The (01-11) surface plane of Sr<sub>3</sub>Cr<sub>2</sub>MoO<sub>9</sub> (space group #164) (Cr<sub>2</sub>MoO<sub>6</sub> termination above Sr<sub>3</sub>O<sub>3</sub>, from the bulk band edges) was studied in r²SCAN+U, where its IP equals 5.36 eV.
The (100) surface plane of RhSi<sub>3</sub>P<sub>3</sub> (space group #4) (Si termination above P, P, Si and Si, from the bulk band edges) was studied in r2SCAN meta-GGA, where its IP equals 5.52 eV.
Within HSE06 hybrid DFT, the (112) surface plane of NaLi<sub>3</sub>(NH<sub>2</sub>)<sub>4</sub> (space group #82) (LiH termination above LiH and NH<sub>2</sub>, from the bulk band edges) is found to have an IP of 5.18 eV.
The (101) surface plane of lanthanum yttrium oxide (space group #73) (YO<sub>2</sub> termination above O, from the bulk band edges) was studied in r2SCAN meta-GGA, where its IP equals 4.71 eV.
The (130) surface of SrSnGeO5 (space group C2/c) (ending in 2 O over O, from the bulk band edges) was studied in HSE06 hybrid DFT, where its IP equals 8.25 eV.
Within r2SCAN meta-GGA, the (10-1) surface plane of GdP<sub>5</sub> (space group #11) (2 P termination above GdP<sub>2</sub>, from the bulk band edges) is found to have an IP of 5.48 eV.
The (001) surface plane of Ag<sub>2</sub>Al<sub>2</sub>Se<sub>3</sub>S (space group #5) (Se termination above Al, from the bulk band edges) was studied in r2SCAN meta-GGA, where its IP equals 6.12 eV.
Within r2SCAN meta-GGA, the (010) surface plane of sodium disulfate (space group #2) (O termination above O and Na, from the bulk band edges) is found to have an IP of 8.04 eV.
Within HSE06 hybrid DFT, the (111) surface plane of Sr<sub>5</sub>Mo<sub>2</sub>N<sub>7</sub> (space group #2) (Sr termination above Sr and N, from the bulk band edges) (remark: The ionisation energy lies outside the usual range, so it may be wrong) is found to have an IP of 1.97 eV.
Within HSE06 hybrid DFT, the (111) surface plane of Ca<sub>5</sub>CoO<sub>6</sub> (space group #12) (Ca<sub>2</sub>O<sub>2</sub> termination above CaCoO<sub>2</sub>, from the bulk band edges) is found to have an IP of 4.50 eV.
Within HSE06 hybrid DFT, the (011) surface plane of Gd<sub>3</sub>MoO<sub>7</sub> (space group #19) (half a plane of O termination above 2 O, O, 3 O, 2 Gd, Gd<sub>2</sub>Mo<sub>2</sub>, 2 Gd, 3 O, O, 2 O, 2 O and O, from the bulk band edges) is found to have an IP of 5.29 eV.
The (010) surface plane of NaAg<sub>3</sub>O<sub>2</sub> (space group #72) (half a plane of Ag termination above O, from the bulk band edges) was studied in HSE06 hybrid DFT, where its IP equals 5.71 eV.
Within HSE06 hybrid DFT, the (10-1) surface plane of niobium dioxide (space group #14) (O termination above O and Nb, from the bulk band edges) is found to have an IP of 5.61 eV.
The (110) surface plane of BeZnSi<sub>2</sub>P<sub>4</sub> (space group #82) (BeSiP<sub>2</sub> termination above ZnSiP<sub>2</sub>, from the bulk band edges) was studied in r2SCAN meta-GGA, where its IP equals 5.80 eV.
Within r2SCAN meta-GGA, the (001) surface plane of Sr<sub>3</sub>Al<sub>2</sub>N<sub>4</sub> (space group #52) (2 Sr termination above Sr, from the bulk band edges) is found to have an IP of 2.37 eV.
Within HSE06 hybrid DFT, the (10-10) surface plane of BaCu<sub>2</sub>GeS<sub>4</sub> (space group #152) (S termination above Ge, from the bulk band edges) is found to have an IP of 5.36 eV.
Within HSE06 hybrid DFT, the (110) surface plane of wurtz-stannite Ag<sub>2</sub>CdSiS<sub>4</sub> (Cd termination above S, from the bulk band edges) is found to have an IP of 6.02 eV.
Within r2SCAN meta-GGA, the (010) surface plane of DyP<sub>5</sub> (space group #11) (P termination above P and P, from the bulk band edges) (remark: 4f levels left out) is found to have an IP of 5.37 eV.
The (010) surface plane of BiMg<sub>2</sub>O<sub>2</sub>(PO<sub>4</sub>) (space group #63) (2 O termination above P, from the bulk band edges) was studied in HSE06 hybrid DFT, where its IP equals 9.05 eV.
Within HSE06 hybrid DFT, the (10-1) surface plane of Ba<sub>3</sub>Si<sub>4</sub>P<sub>6</sub> (space group #11) (half a plane of Ba termination above Si, from the bulk band edges) is found to have an IP of 2.94 eV.
The (010) surface plane of Sr<sub>2</sub>ScGaTe<sub>5</sub> (space group #36) (half a plane of Te termination above Te, from the bulk band edges) was studied in r²SCAN+rVV10, where its IP equals 5.60 eV.
The (001) surface plane of Bi<sub>4</sub>CoAl<sub>7</sub>O<sub>18</sub> (space group #3) (Bi (out of BiAl) termination above 2 O, Al (out of BiAl), O, O and Al<sub>2</sub>O, from the bulk band edges) was studied in HSE06 hybrid DFT, where its IP equals 6.28 eV.
The (10-11) surface of Rb2Nb6VCl18 (space group R-3) (ending in Cl over 2 Cl, from the bulk band edges) was studied in HSE06 hybrid DFT, where its IP equals 5.32 eV.
The (001) surface of Ag2FeSnS4 (space group I-42m) (ending in half a plane of Ag over 2 S, pattern: 1 of 2 that end so, from the bulk band edges) was studied in r2SCAN meta-GGA, where its IP equals 4.80 eV.